{"compound": "tetragonal AlPd3", "space_group": "I4/mmm, no. 139", "method": "RPA@r²SCAN", "formation energy per atom [eV per atom]": -0.6}
{"compound": "monoclinic AuCuCs4As2", "space_group": "C2/m, no. 12", "method": "r²SCAN", "ρ [g/cm3]": 5.439, "mean nearest-neighbour (NN) spacing [angstrom]": 3.011, "unit-cell parameter a [angstrom]": 7.792, "unit-cell parameter b [angstrom]": 11.21, "lattice constant c [angstrom]": 6.588, "conventional unit cell angle β [°]": 90.80}
{"compound": "monoclinic C8H2F4O4", "space_group": "C2/m, no. 12", "method": "SevenNet-0+D3(BJ) (machine-learned potential)", "remark": "doubtful: it relaxed to a cell whose proportions differ from the given one's by over 8%", "formation energy per atom [eV per atom]": -0.9}
{"compound": "CO2", "space_group": "R-3c", "method": "rev-vdW-DF2", "remark": "doubtful", "direction-averaged hole mass mh (harmonic mean) [m₀]": 4.705}
{"compound": "orthorhombic SnHfO4", "space_group": "Pmn21, no. 31", "system": "+1% [001] uniaxial strain", "method": "r²SCAN", "unit-cell parameter a [angstrom]": 3.200, "unit-cell parameter b [angstrom]": 9.530, "lattice constant c [angstrom]": 4.844, "ρ [g/cm3]": 8.121, "mean nearest-neighbour (NN) spacing [angstrom]": 2.070, "shortest O–neighbor distance in the first coordination shell [angstrom]": 2.065}
{"compound": "BiSbTe", "space_group": "Pnma", "method": "GGA-PBEsol", "VRH shear modulus G [GPa]": 19.04, "Young's modulus (Voigt–Reuss–Hill average) [GPa]": 47.70, "Poisson's ratio from the Hill-averaged bulk and shear moduli": 0.253, "speed of sound (longitudinal, polycrystalline) [km/s]": 2.663, "vt (polycrystal) [km/s]": 1.532, "Debye temperature (elastic) [K]": 160.8}
{"compound": "BaZnGa2Al", "space_group": "I-4m2", "method": "r²SCAN", "density of electronic states g(E) within roughly 0.2 eV on either side of the Fermi level [states/eV per atom]": 0.326}
{"compound": "tetragonal Fe4LaCaGe4", "space_group": "P4/mmm, no. 123", "method": "PBEsol+SOC", "density of electronic states g(E) within roughly 0.2 eV on either side of the Fermi level [states/eV per atom]": 0.826, "maximum site-projected spin moment [μB]": 2.270, "maximum magnitude of the site-projected orbital moment [μB]": 0.088}
{"compound": "orthorhombic InCo6Fe5", "space_group": "Immm, no. 71", "system": "under biaxial strain of +1.6% in the (001) plane, other dimensions fixed", "method": "r²SCAN", "calculated band gap [eV]": 0.0}
{"compound": "orthorhombic Ga6PSb5", "space_group": "Pmmm, no. 47", "method": "GGA-PBEsol", "ρ [g/cm3]": 6.856, "mean nearest-neighbour (NN) spacing [angstrom]": 2.940, "unit-cell parameter a [angstrom]": 3.190, "unit-cell parameter b [angstrom]": 7.269, "lattice constant c [angstrom]": 11.05, "mean first-shell distance at the Ga site [angstrom]": 3.126}
{"compound": "rhombohedral Al2NP", "space_group": "R3m, no. 160", "system": "-0.8% (10-10) biaxial strain", "method": "rev-vdW-DF2", "power reflection coefficient at 589 nm [%]": 25.28, "index of refraction at 589 nm": 3.010, "imaginary part of the refractive index at 589 nm": 0.178, "index of refraction at 193 nm": 2.163, "imaginary part of the refractive index at 193 nm": 2.071}
{"compound": "tetragonal AlScCu2Se4", "space_group": "I-42m, no. 121", "method": "GGA-PBEsol", "electron band mass [m₀]": 0.93}